Computed values

Task: estimate the r2SCAN+rVV10 result for the W_n cluster (n = 6) on silylated α-cristobalite SiO2(101) (OSiMe3 coverage 2.4 nm⁻², OH coverage 2.4 nm⁻²) (remark: this method missed its lab check; reactions weren't searched for, so a lower one may exist).
Answer: energy of a form that breaks surface bonds, relative to the lowest intact form -3.35 eV

Task: estimate the PBEsol result for a supported W_6 cluster on θ-TaN(0001) terminated by a complete NH layer at the next N positions (remark: an idealized termination; the same calculation in r2SCAN+rVV10 missed its lab check; reactions weren't searched for, so a lower one may exist).
Answer: energy of a form that breaks surface bonds, relative to the lowest intact form -8.48 eV